Simulation summary

DFT-r2SCAN run on ZrAg2 (P6/mmm), (0001) surface finished: surface energy = 1.44 J/m2
r2SCAN+rVV10 run on (110)-oriented GaSb3O6 surface (#14) finished: surface energy = 0.46 J/m2
r2SCAN+rVV10 run on (C2H6)(CH4)(HCl)2(PCl2F) (#1), (111) slab (remark: perhaps lowered by a distortion) finished: surface energy = 0.09 J/m2
DFT-r2SCAN run on (10-12)-oriented La5Ge3N surface (#193) finished: surface energy = 0.86 J/m2
r2SCAN+rVV10 run on (20-1)-oriented Ag3CdIn4 surface (#1) finished: surface energy = 0.77 J/m2
DFT-r2SCAN run on MgMo2S4 (P-1), (101) surface finished: surface energy = 0.45 J/m2
DFT-r2SCAN run on (113)-oriented Fe8NiPd3 surface (#123) finished: surface energy = 1.93 J/m2
DFT-r2SCAN run on (100)-oriented Ta4Ga2C surface (#227) (remark: perhaps lowered by a distortion) finished: surface energy = 2.62 J/m2